Calculated properties

We ran LAK on r2SCAN geometries on an O atom (bonded to 4 Zn at 1.93 to 2.03 Å) in amorphous In-Zn oxide (In:Zn = 1:5) (defect-free, quenched sample 2) (remark: such values missed their lab check; a learned potential made the glass) and found that its quadrupole coupling C_Q of ¹⁷O is -2.02 MHz.

When a free-standing (111) slab, 1.07 nm thick, of NiAl (nickel monoaluminide) (Pm-3m, no. 221) (13-atomic-layer slab, Al termination on both surfaces, ordered Cl overlayer adsorbed on the upper one at a coverage of 7.1 atoms/nm², 300 K, current ∥ [1-21]) is calculated with RPBE on rescaled r2SCAN geometries (remark: not checked against measurements), the ballistic conductance per width is 9.61 G₀/nm, the ballistic conductance per cross-sectional area is 0.681 ×10¹⁵ S/m², the ratio to the bulk's ballistic conductance per area is 0.671, the ratio to the bulk's conductivity (at the same constant relaxation time) is 0.547 and the ratio to the clean film's ballistic conductance (along the same crystal direction) is 0.971.

We ran DFT (PBEsol) on monoclinic (P21/c) ZrO2 with Ca on 3.12% of the cation sites and compensating vacancies on 1.56% of the O sites (clamped to the polar phase's (001) plane at -2% biaxial strain, in its own lowest orientation, one quasi-random Zr31CaO63 cell) (remark: not checked against measurements) and found that its shortest edge of the pseudocubic cell is 4.953 Å, its middle edge of the pseudocubic cell is 5.154 Å and its longest edge of the pseudocubic cell is 5.383 Å.

We ran rev-vdW-DF2 on one Li atom on substrate-free monolayer 1H-TaS2 with one vacant Ta site (remark: not checked against measurements; a trap on the path costs more to leave) and found that its barrier to pass through the sheet from where it lands is 0.26 eV.

We ran HSE06 ΔSCF on r2SCAN+rVV10 geometries on a surface Al atom (bonded to 3 N, and to F of the adsorbate; 0.2 Å below the adsorbate-free surface's top heavy atom; one of 2 alike) beside intact adsorbed SiF4 on bare AlN(10-10) (coverage 1.08 per nm²) (remark: its lab check passed, but had no case like this; its calibration, in a metal, may not carry over; at best metastable, as a reacted form is lower) and found that its core-level Al 2p3/2 binding energy (from the vacuum level of the adsorbate-free surface, calibrated to one measured line) is 78.37 eV.

When the etch step (*N)2(*NH)Si(SH) + HF(g) + H2O(g) → (*N)2(*NH)SiF + H2O(g) + H2S(g) (HF replacing SH, with H2O as the proton's relay) on NH2/NH-terminated β-Si3N4(0001) (6.0 NH2/nm², 6.0 NH/nm²) (in-plane cell area of 1.50 nm²) is calculated with r2SCAN+rVV10 (remark: this method missed its lab check on barriers; a barrierless path may exist; a higher saddle may lie on the way; a lower adsorbed state, with the proton already passed, may exist), the activation barrier (from the adsorbed state) is 1.68 eV.

We ran ωB97M-V//ωB97X-D3(BJ) on gaseous NiH(CH2CHCH2) and found that its energy of the triplet relative to the singlet is 28.4 kJ/mol.

When In–N bond cleavage in In(OH)2(H2O)-NHIn(OH)2(H2O) (a cluster model of InN) by OH⁻ in aqueous solution (hydrolytic pathway, 1 M etchant, 3 added explicit waters) is calculated with r2SCAN-D4/SMD//B3LYP-D4 (remark: this method missed its lab check; includes the metal's uptake of water; the metal may hold too few waters; forms with a further bridge, which can be much lower, were left out), the Gibbs energy of the reactant complex relative to the separated reactants (25 °C) is -51.1 kJ/mol, the Gibbs energy of the transition state relative to the separated reactants (In-N breaks, 25 °C) is 3.1 kJ/mol and the Gibbs energy of the product complex relative to the separated reactants (25 °C) is -58.0 kJ/mol.